Relaxed structures from a DFT study of interstitial H near the interface of SiO2 on Si(001)

They can include metastable forms and reference structures, such as a clean host or a free molecule. Learned potentials proposed many of the starting structures, and made any amorphous part.

A periodic cell (H13O172Si332, charge -1), relaxed in HSE06:
517
Lattice="12.1738 12.1738 0 -12.1738 12.1738 0 -0.3008 0.1299 29.8115" pbc="T T T"
O 0.975 8.332 0.032
O 0.969 20.504 0.032
O 5.985 6.083 0.132
Si -2.801 11.267 0.131
Si 9.371 11.265 0.133
O 5.982 18.26 0.132
O -8.348 13.55 0.252
O 3.827 13.551 0.25
Si 2.471 8.954 0.417
Si 2.463 21.129 0.416
O -1.736 10.123 0.516
O -1.739 22.293 0.516
Si 4.494 5.56 0.645
Si -9.902 13.101 0.569
Si 2.274 13.099 0.569
Si 4.49 17.74 0.648
Si -4.705 6.629 0.698
Si -0.442 7.69 0.657
Si -5.042 10.573 0.657
Si 7.131 10.573 0.657
Si -6.87 14.09 0.724
Si 5.305 14.091 0.721
Si -4.704 18.804 0.7
Si -0.446 19.861 0.658
Si -0.26 3.913 0.771
Si -0.26 16.089 0.772
Si -2.606 3.298 0.931
Si -2.607 15.475 0.93
O -2.308 12.512 1.017
O 9.867 12.507 1.021
Si -9.844 10.983 1.704
Si 2.334 10.982 1.704
Si 3.525 7.342 1.837
Si 3.523 19.522 1.839
Si -1.255 9.443 1.949
Si -1.258 21.615 1.95
Si 1.124 2.436 1.978
Si -0.067 5.88 2.008
Si -4.961 8.597 1.959
Si 7.211 8.597 1.96
Si -6.051 12.253 1.954
Si 6.124 12.253 1.953
Si 1.124 14.609 1.975
Si -0.069 18.053 2.01
Si -3.755 4.979 2.063
Si -7.347 15.915 2.079
Si 4.826 15.916 2.076
Si -3.754 17.154 2.065
Si -2.51 13.579 2.242
Si 9.663 13.577 2.244
Si 0.529 10.416 3.189
Si -7.994 11.561 3.168
Si 4.182 11.559 3.168
Si 0.525 22.591 3.189
Si 2.929 3.144 3.334
Si 1.774 6.643 3.277
Si -6.845 8.015 3.258
Si 5.33 8.011 3.257
Si 2.929 15.318 3.331
Si 1.772 18.821 3.278
Si -1.919 5.56 3.41
Si -3.124 9.097 3.353
Si 9.048 9.095 3.354
Si -5.529 16.463 3.427
Si 6.644 16.462 3.425
Si -1.919 17.736 3.413
Si -0.586 1.779 3.469
Si -4.362 12.865 3.46
Si 7.811 12.863 3.461
Si -0.585 13.954 3.467
Si 1.136 8.547 4.563
Si -7.419 9.806 4.649
Si 4.758 9.803 4.647
Si -8.623 13.397 4.579
Si 3.552 13.397 4.577
Si 1.131 20.724 4.564
Si -1.293 3.678 4.708
Si 2.371 4.919 4.741
Si -6.181 6.181 4.655
Si 5.995 6.182 4.658
Si -3.725 10.963 4.69
Si 8.448 10.961 4.691
Si -0.041 12.109 4.742
Si -1.293 15.853 4.708
Si 2.368 17.093 4.736
Si -0.045 24.282 4.744
Si -2.515 7.347 4.78
Si -4.967 14.661 4.805
Si 7.206 14.66 4.805
Si -2.518 19.521 4.784
Si -0.643 7.97 6.034
Si 2.939 9.154 5.992
Si -5.576 10.371 6.026
Si 6.601 10.364 6.028
Si -10.39 12.784 6.034
Si 1.787 12.784 6.033
Si -6.839 14.013 6.036
Si 5.335 14.008 6.036
Si -0.647 20.148 6.039
Si 2.932 21.333 5.992
Si -3.105 3.072 6.091
Si 0.525 4.303 6.061
Si 4.207 5.531 6.056
Si -4.371 6.736 6.069
Si -1.907 11.557 6.064
Si 10.265 11.554 6.067
Si -3.106 15.251 6.092
Si 0.524 16.482 6.06
Si 4.202 17.704 6.051
Si -4.372 18.911 6.076
Si 1.143 2.453 7.384
Si -3.743 4.903 7.42
Si -0.069 6.133 7.403
Si 3.575 7.353 7.397
Si -4.969 8.558 7.415
Si 7.207 8.558 7.428
Si -1.287 9.754 7.428
Si -9.818 10.967 7.398
Si 2.367 10.965 7.393
Si -6.187 12.199 7.39
Si 5.993 12.193 7.388
Si -2.504 13.406 7.407
Si 9.67 13.401 7.411
Si 1.145 14.629 7.378
Si -7.394 15.853 7.397
Si 4.775 15.851 7.391
Si -3.745 17.079 7.427
Si -0.077 18.309 7.405
Si 3.562 19.526 7.389
Si -1.296 21.928 7.439
Si -4.351 12.817 8.743
Si 7.826 12.805 8.747
Si -0.681 14.036 8.749
Si -0.68 1.85 8.758
Si -1.901 5.516 8.755
Si 1.757 6.723 8.758
Si -6.788 7.934 8.767
Si 5.396 7.933 8.789
Si -3.129 9.141 8.771
Si 0.538 10.39 8.764
Si -8.002 11.578 8.756
Si 4.185 11.565 8.756
Si -9.217 15.254 8.751
Si 2.955 15.253 8.75
Si -5.572 16.449 8.774
Si 6.601 16.443 8.761
Si -1.908 17.699 8.763
Si 1.746 18.903 8.76
Si -3.131 21.313 8.792
Si 0.527 22.566 8.776
Si -1.276 3.687 10.114
Si 2.379 4.901 10.124
Si -2.535 7.303 10.132
Si 1.132 8.546 10.1
Si -7.398 9.759 10.11
Si 4.796 9.762 10.134
Si -3.739 10.993 10.093
Si 8.432 10.991 10.118
Si -12.259 12.219 10.137
Si -0.074 12.226 10.109
Si -8.613 13.423 10.101
Si 3.575 13.415 10.088
Si -4.94 14.636 10.127
Si 7.234 14.631 10.116
Si -1.285 15.867 10.113
Si 2.359 17.074 10.118
Si 5.984 18.264 10.129
Si 1.105 20.718 10.111
Si -6.178 18.266 10.158
Si -2.545 19.474 10.159
Si -5.57 10.386 11.442
Si -1.915 11.621 11.444
Si 2.94 21.31 11.44
Si -3.112 3.091 11.47
Si 0.57 4.272 11.474
Si 4.173 5.494 11.537
Si -4.358 6.674 11.497
Si -0.694 7.922 11.453
Si 2.958 9.127 11.453
Si 6.618 10.382 11.49
Si 10.251 11.607 11.482
Si -10.432 12.835 11.486
Si 1.754 12.829 11.459
Si -6.787 14.03 11.455
Si 5.399 14.015 11.45
Si -3.116 15.287 11.482
Si 0.548 16.464 11.479
Si 4.164 17.669 11.512
Si -4.355 18.844 11.547
Si -0.711 20.097 11.488
Si -0.03 6.101 12.804
Si -4.989 8.544 12.77
Si 7.196 8.542 12.832
Si -1.341 9.764 12.755
Si -9.855 10.956 12.765
Si 2.331 10.961 12.753
Si -6.19 12.207 12.8
Si 6.004 12.223 12.838
Si -2.498 13.46 12.806
Si 9.668 13.459 12.834
Si 4.804 15.815 12.838
Si -0.075 18.268 12.845
Si 3.521 19.517 12.844
Si -1.38 21.921 12.815
Si 1.187 2.483 12.896
Si -3.726 4.863 12.905
Si 3.554 7.348 12.877
Si 1.193 14.653 12.851
Si -7.351 15.822 12.873
Si -3.723 17.031 12.964
Si -6.807 7.979 14.142
Si -3.186 9.19 14.098
Si 0.506 10.308 14.075
Si -8.041 11.548 14.114
Si 4.13 11.564 14.114
Si -4.361 12.887 14.122
Si 0.49 22.489 14.089
Si -0.682 1.896 14.205
Si -1.816 5.504 14.172
Si 1.741 6.69 14.243
Si 5.39 7.96 14.214
Si 7.832 12.899 14.195
Si -0.65 14.041 14.16
Si 1.725 18.876 14.239
Si -3.198 21.335 14.215
Si -9.123 15.19 14.288
Si 3.032 15.205 14.26
Si -5.592 16.407 14.325
Si 6.579 16.408 14.259
Si -1.836 17.683 14.269
Si -2.448 7.4 15.409
Si -3.812 11.05 15.413
Si -0.099 12.136 15.391
Si -0.113 24.32 15.412
Si -6.194 6.171 15.466
Si 1.065 8.54 15.55
Si -7.406 9.778 15.523
Si 4.779 9.813 15.534
Si 8.338 11.049 15.513
Si -1.258 3.706 15.625
Si 2.503 4.896 15.604
Si -8.593 13.264 15.613
Si 3.56 13.3 15.586
Si -1.202 15.804 15.603
Si 2.499 17.079 15.588
Si -6.129 18.348 15.57
Si -2.527 19.536 15.58
Si 1.042 20.714 15.558
Si -5.033 14.504 15.709
Si 7.137 14.587 15.729
Si -4.227 6.601 16.624
O -3.779 17.138 16.596
Si -5.742 10.915 16.75
Si -1.897 11.429 16.689
Si 10.285 11.435 16.743
Si -9.343 9.345 16.799
Si 2.846 9.374 16.8
Si 6.354 11.05 16.8
Si -10.405 12.263 16.791
Si 1.768 12.286 16.781
Si -3.259 15.647 16.78
Si -3.296 3.565 16.872
Si 0.677 4.313 16.912
Si -0.916 8.459 16.86
Si 0.682 16.477 16.904
Si -4.281 18.805 16.948
Si -0.93 20.638 16.894
Si 4.307 5.589 17.001
Si -6.646 13.194 16.977
Si 5.482 13.304 16.963
Si 4.313 17.746 16.988
O -3.884 5.077 17.106
O -1.437 9.952 17.224
O -9.845 10.813 17.303
O 2.318 10.836 17.298
O -1.378 22.153 17.279
O 7.667 8.348 17.37
O 0.377 5.757 17.601
O 0.342 17.925 17.565
H -7.424 16.54 17.735
H 4.802 16.521 17.688
O -4.322 7.636 17.881
H -2.14 12.312 17.86
H 10.073 12.335 17.908
O 3.101 8.452 18.141
O 3.093 20.591 18.14
O 1.045 3.329 18.162
O -5.305 10.153 18.151
O -10.908 12.923 18.193
O 1.275 12.959 18.177
O 1.065 15.538 18.183
O 6.568 10.482 18.335
O -2.965 3.12 18.416
O -0.834 7.839 18.368
O -3.058 15.339 18.382
H -4.489 18.421 18.371
O -0.793 20.022 18.407
Si 4.184 7.332 18.624
Si 4.159 19.465 18.632
Si 6.95 8.929 18.669
Si -0.484 6.343 18.828
Si -5.142 8.677 18.792
Si -0.499 18.5 18.813
O 5.58 8.092 18.937
O -1.865 17.663 18.949
Si 1.587 2.082 19.025
O -1.83 5.482 18.989
O -6.621 8.055 18.957
Si 1.587 14.278 19.035
Si -7.573 13.493 19.188
Si 4.591 13.534 19.198
O -8.977 14.347 19.22
O 3.19 14.39 19.255
Si -2.516 4.153 19.587
Si -2.549 16.334 19.55
O -7.869 12.01 19.816
O 4.284 12.05 19.808
O 7.865 8.923 20.017
O 3.74 6.746 20.104
O 3.729 18.878 20.112
O 0.386 6.329 20.167
O -4.333 8.827 20.18
O -6.552 14.273 20.177
O 5.633 14.292 20.185
O 0.369 18.423 20.156
O 0.787 1.982 20.432
O 0.772 14.147 20.428
O -1.427 15.565 20.387
O -1.411 3.414 20.466
O -3.771 4.63 20.456
O -3.757 16.798 20.489
H -10.058 11 20.618
H 2.131 10.988 20.627
O -6.101 17.895 20.799
O 6.08 17.906 20.806
H 2.41 7.933 21.04
H 2.399 20.069 20.994
O -3.462 11.144 21.13
O 8.729 11.168 21.116
Si -8.726 11.392 21.069
Si 3.464 11.394 21.063
O -1.599 13.047 21.124
O 10.594 13.059 21.143
O -4.185 13.634 21.097
O 8.006 13.657 21.101
Si -0.662 14.379 21.133
Si -0.633 2.207 21.166
Si 4.704 6.36 21.364
Si 8.141 9.693 21.408
Si 4.704 18.529 21.38
Si -4.909 4.918 21.537
Si -4.057 9.694 21.514
Si -5.639 14.189 21.505
Si 6.547 14.197 21.512
Si -4.921 17.086 21.536
Si 0.533 6.963 21.638
Si 0.543 19.072 21.618
O 1.703 20.19 21.645
O 1.715 8.054 21.694
O -7.973 10.112 21.709
O 4.242 10.117 21.679
Si -3.068 12.61 21.653
Si 9.118 12.624 21.655
O -0.846 7.681 22.05
O -5.48 15.678 22.107
O 6.707 15.688 22.116
O -0.828 19.768 22.073
O -7.139 7.7 22.198
O 5.037 7.69 22.205
O 6.757 9.753 22.231
O -8.841 12.532 22.218
O 3.349 12.516 22.231
O 3.988 5.236 22.279
O -5.458 9.801 22.298
O 4.009 17.407 22.309
O -2.95 21.156 22.355
O -2.989 9.026 22.501
O 0.783 5.711 22.629
Si 5.266 9.247 22.558
Si -6.944 9.254 22.59
O -6.328 13.245 22.636
O 5.862 13.245 22.639
O 0.844 17.829 22.606
O -0.392 2.672 22.697
O -0.438 14.858 22.661
O -4.408 5.818 22.787
O -4.441 17.98 22.798
O -2.205 4.577 23.202
Si -1.79 8.244 23.213
Si -7.848 13.316 23.213
Si 4.341 13.306 23.219
O -8.28 14.865 23.177
O 3.912 14.856 23.175
O -2.207 16.783 23.205
Si -1.802 20.402 23.169
O -3.129 12.693 23.271
O 9.044 12.704 23.274
Si 3.873 4.247 23.551
Si 3.891 16.404 23.572
Si -1.165 3.52 23.836
Si -1.18 15.703 23.818
Si -3.217 5.648 23.866
Si -3.241 17.835 23.867
O -2.439 7.039 24.086
Si 1.101 17.47 24.146
O -2.494 19.246 24.075
Si 1.08 5.325 24.156
O -0.91 9.158 24.224
O -7.173 9.418 24.193
O 5.049 9.434 24.163
O -0.948 21.343 24.183
O 2.457 4.52 24.262
O 2.477 16.667 24.289
O -0.86 12.439 24.475
O 11.314 12.431 24.469
Si -2.316 13.121 24.589
Si 9.861 13.117 24.593
O -7.136 16.72 24.641
O -2.062 2.529 24.739
O -0.083 4.338 24.712
O -7.931 12.64 24.691
O 4.249 12.639 24.7
O -2.078 14.71 24.719
O -0.075 16.493 24.693
O 5.057 16.698 24.663
O 1.151 6.675 25.023
O -10.47 12.004 24.97
O 1.702 12.011 24.977
O 1.164 18.833 24.996
O 4.801 7.076 25.151
O 4.811 19.229 25.157
O -3.758 5.118 25.285
O -3.761 17.294 25.289
Si 5.446 8.525 25.446
Si -6.736 8.511 25.464
O -5.113 8.509 25.635
O 7.066 8.503 25.634
Si -11.945 12.156 25.613
Si 0.227 12.167 25.621
Si 4.942 5.627 25.84
Si -0.994 9.379 25.834
Si -9.084 12.283 25.769
Si 3.089 12.291 25.774
Si -1.003 21.544 25.797
O -3.09 12.639 25.902
O 9.087 12.632 25.904
Si 4.956 17.786 25.856
O -2.581 9.417 26.12
O -2.582 21.592 26.116
O -0.246 10.753 26.292
O -0.242 22.909 26.268
Si 1.131 19.543 26.442
Si 1.13 7.378 26.471
O 2.268 8.526 26.51
O 2.263 20.697 26.494
O 0.326 1.297 26.595
O -0.296 8.139 26.625
Si -4.096 9.276 26.641
Si 8.08 9.274 26.64
O 0.324 13.485 26.598
O -0.301 20.297 26.573
O -5.883 5.733 26.742
O -8.87 11.008 26.732
O 3.293 11.02 26.745
O -9.258 13.567 26.749
O 2.916 13.579 26.748
O -5.896 17.911 26.728
Si -4.41 5.08 26.754
O 3.682 5.231 26.751
O -4.695 10.77 26.825
O 7.478 10.767 26.825
Si -4.423 17.258 26.753
O 3.696 17.396 26.767
O -7.364 8.987 26.882
O 4.816 9.013 26.86
Si -3.871 12.112 27.192
Si 8.303 12.107 27.193
O -4.712 15.743 27.214
O 7.476 15.738 27.212
Si -8.86 9.483 27.256
Si 3.321 9.492 27.26
Si -10.607 14.098 27.477
Si 1.567 14.105 27.48
O 1.759 3.547 27.628
O 1.4 6.204 27.575
O 1.757 15.726 27.637
O 1.4 18.378 27.555
Si 2.491 5.005 27.805
O -3.445 5.896 27.772
O -4.871 13.228 27.768
O 7.302 13.225 27.767
Si 2.49 17.183 27.808
O -3.46 18.07 27.775
O -4.004 8.486 28.046
O -4.002 20.663 28.047
O -2.838 11.734 28.377
O 9.335 11.734 28.379
Si -4.876 14.701 28.427
Si 7.302 14.698 28.426
Si -3.435 7.166 28.81
O -9.173 9.386 28.843
O 3.019 9.385 28.85
Si -3.438 19.34 28.811
O -10.886 13.396 28.91
O 1.29 13.395 28.909
H -0.164 4.273 29.172
H -6.132 10.488 29.228
H 6.042 10.488 29.228
H -0.165 16.452 29.172
O 3.181 5.173 29.264
O -1.909 7.435 29.349
O -6.269 14.766 29.266
O 5.907 14.767 29.262
O 3.168 17.362 29.27
O -1.91 19.605 29.347
O -3.61 15.001 29.377
O 8.565 14.995 29.379
